When orthorhombic CsGa3Te4 (#55) is calculated with HSE06 hybrid DFT, the computed lowest direct bandgap is 1.47 eV.
We ran HSE06 hybrid DFT on rhombohedral PtSb2(PO4)2(P2O7)2 (#148) and found that its computed lowest direct bandgap is 2.63 eV and its computed fundamental gap including spin–orbit effects is 2.61 eV.
We ran HSE06 hybrid DFT on monoclinic Sr2BiScO6 (#14) and found that its computed lowest direct bandgap is 3.80 eV.
When monoclinic ZnBe3Se4 (#8) is calculated with HSE06 hybrid DFT, the computed lowest direct bandgap is 3.67 eV.
When Ac3AlO6 (Cmc21) is calculated with HSE06 hybrid DFT, the computed lowest direct bandgap is 5.18 eV, the computed fundamental gap including spin–orbit effects is 5.07 eV, the density is 7.85 g/cm^3 and the energy relative to competing phases is 16 meV per atom.
We ran HSE06 hybrid DFT on Bi7SnSi5O20(AsO4) (P1) and found that its computed lowest direct bandgap is 3.68 eV, its computed fundamental gap including spin–orbit effects is 3.28 eV, its density is 6.39 g/cm^3 and its energy relative to competing phases is 34 meV per atom.
When orthorhombic Be4TeSe3 (#31) is calculated with HSE06 hybrid DFT, the computed lowest direct bandgap is 3.68 eV, the density is 4.54 g/cm^3 and the energy relative to competing phases is 28 meV per atom.
We ran HSE06 hybrid DFT on TlAgCd2Se4 (I-4) and found that its computed lowest direct bandgap is 0.57 eV and its computed fundamental gap including spin–orbit effects is 0.46 eV.
We ran HSE06 hybrid DFT on monoclinic GeSiO4 (#5) and found that its computed lowest direct bandgap is 6.19 eV.
When tetragonal HgBeTe2 (#122) is calculated with HSE06 hybrid DFT, the computed lowest direct bandgap is 1.91 eV and the computed fundamental gap including spin–orbit effects is 1.60 eV.
When orthorhombic Cd3Zn2TeSe4 (#44) is calculated with HSE06 hybrid DFT, the computed lowest direct bandgap is 1.28 eV.
We ran HSE06 hybrid DFT on tetragonal Hg6SiSe8 (#111) and found that its computed lowest direct bandgap is 0.66 eV and its computed fundamental gap including spin–orbit effects is 0.55 eV.
When orthorhombic ZnSeO3 (#62) is calculated with HSE06 hybrid DFT, the computed lowest direct bandgap is 5.36 eV, the computed fundamental gap including spin–orbit effects is 5.14 eV, the density is 5.51 g/cm^3 and the energy relative to competing phases is 71 meV per atom. As measured, ZnSeO3 (α) has a density of 3.94 g/cm³.
We ran HSE06 hybrid DFT on monoclinic Ag3VO4 (#15) and found that its computed lowest direct bandgap is 2.46 eV and its computed fundamental gap including spin–orbit effects is 2.04 eV.
When NaPtAsS2 (Pca21) is calculated with HSE06 hybrid DFT, the computed lowest direct bandgap is 2.51 eV.
We ran HSE06 hybrid DFT on tetragonal BaSrOTe (#129) and found that its computed lowest direct bandgap is 2.50 eV and its computed fundamental gap including spin–orbit effects is 2.26 eV.